First-principles data

HSE predicts that an O vacancy with added H near the interface of amorphous HfO2 on amorphous Al2O3 (0.1 Å into the amorphous Al2O3 from interface 1) (remark: one site in one model; the passivant doesn't stay bonded at the defect; the defect moves or rebonds away from this site; this method missed its lab check) has an isotropic O-17 hyperfine coupling constant of the atom with the largest spin density, charge state +4 of -69.6 MHz.
HSE gives interstitial oxygen close to the interface of o-Hf0.5Zr0.5O2(100) with amorphous Al2O3 (0.6 Å into the orthorhombic Hf0.5Zr0.5O2 from interface 1, bonded to 1 Al + 1 Hf + 1 O + 1 Zr at charge +2, bonded to 1 Al + 1 Hf + 1 Zr at charge -2) (remark: one site in one model; the defect moves or rebonds away from this site; this method missed its lab check) an isotropic O-17 hyperfine coupling constant of the atom with the largest spin density, charge state -1 of -41.5 MHz.
HSE predicts that near-interfacial O_i defect in an a-Al2O3/a-SiO2 stack (5.5 Å inside a-Al2O3 from interface 2, coordinated by 1 O (q = +2) or 2 Al (q = -2)) (remark: one site in one model; the defect moves or rebonds away from this site; its depth differs with its charge; this method missed its lab check) has an isotropic O-17 hyperfine coupling constant of the atom with the largest spin density, charge state -1 of -51.5 MHz.
HSE predicts that an O vacancy with added S near the interface of amorphous La2O3 on amorphous SiO2 (0.5 Å into the amorphous La2O3 from interface 1) (remark: one site in one model; this method missed its lab check) has an isotropic O-17 hyperfine coupling constant of the atom with the largest spin density, charge state +1 of -76.9 MHz.